[vdW-DF] tetragonal scheelite bismuth orthovanadate, Ir dopant on a vanadium site (Ir_V), site fraction 1/4 (remark: doubtful): total spin moment per cell = 0.222 μB, max. atomic spin moment m_s = 0.108 μB
[SCAN+rVV10] (101̄0) HfCoAl surface in P6̄2m, #189, 5.9 Å thin film (remark: doubtful: it includes the strain energy of another functional's geometry): surface energy per unit area = 2.57 J/m²
[PBEsol+D3] CdZnS2 in Cm, (010) surface, 9.8 Å film: ionization energy = 5.99 eV
[HSE06+D3] Ti₂SnPtSe₈ in C2/m, #12, free-standing 2D crystal, layer count 1: average nearest-neighbor distance = 2.553 angstrom, thickness between the outermost atoms = 3.164 angstrom, unit cell dimension a = 3.644 angstrom, b-axis lattice constant = 12.34 angstrom
[r2SCAN] MgLaAg in P31m, Pt substituting for Ag (next to 3 La and 6 Mg), 1 in 9: density of electronic states g(E) within roughly 0.4 eV on either side of the Fermi level = 0.903 states/eV per atom
[PBEsol] Ti₅MnIr₆ in P2/m, #10 (remark: not the ground state): atomic volume = 14.4 A^3/atom
[PET-OMAD-S (machine-learned potential)] Hf₃Ta₂S₃Se₇ in P3m1, #156, I dopant on a Se site (I_Se) (site 4 of 7), site fraction 1/21 (remark: doubtful: it includes the strain energy of another functional's geometry): substitutional energy = 0.39 eV
[r2SCAN+rVV10] ordered Ta₀.₅Nb₀.₅CoCu in Cm, #8, neutral antisite Co on the Nb sublattice (Co_Nb) (next to 3 Co, 9 Cu, 1 Nb and 3 Ta), 36-site supercell, all Δμ = 0 relative to the elemental phases: defect formation enthalpy ΔH_f = 0.17 eV
[MACE-MPA-0 (machine-learned potential)] MnNi₃Se₆ in R3̄, #148: elastic constant C44 = 25.48 GPa, frequency of the highest optical mode at Γ in the computed cell = 185.4 cm⁻¹, enthalpy of mixing ΔH_mix from the R3̄ end members Ni₂Se₃ and Mn₂Se₃ = -3.483 meV per atom, Poisson's ratio (Voigt–Reuss–Hill average) = 0.275, longitudinal sound velocity v_l (polycrystalline) = 3.802 km s⁻¹, transverse sound velocity v_t of the polycrystalline aggregate = 2.118 km s⁻¹
[DD-r2SCANH] ordered TaPtAl₀.₅In₀.₅ in P4̄m2, #115: computed band gap = 1.22 eV
[TPSS] ordered In₀.₅Al₀.₃₇₅Ga₀.₁₂₅S₀.₇₅Se₀.₂₅, free-standing 2D crystal (remark: doubtful): ionization energy = 6.35 eV
[r2SCAN] AgCuIn₂Te₄ in I4̄2m, #121: unit cell dimension a = 6.374 angstrom, c-axis length = 12.64 angstrom
[vdW-DF3-opt1] Sr₂AgGeSi₂ in Fmmm, #69: density of electronic states g(E) within roughly 0.4 eV on either side of the Fermi level = 0.241 states/eV per atom
[r2SCAN+rVV10] ordered WS₀.₅Se₁.₅ in Pmm2, #25, neutral vacancy on the W sublattice (V_W) (site 3 of 4), 24 atoms/cell (remark: doubtful: the moment doesn't fit the electron count, so bands are partly filled on this k-mesh): total spin moment per cell = 1.75 μB, max. atomic spin moment m_s = 0.232 μB
[HSE12] Sc3Te4 in C2/m, (110) surface, 11.6 Å film: density of electronic states g(E) within roughly 0.2 eV on either side of the Fermi level = 0.278 states/eV per atom
[r2SCAN] CdZn₂Te₃ in P3m1, #156: unit cell dimension a = 4.417 angstrom, c-axis length = 21.81 angstrom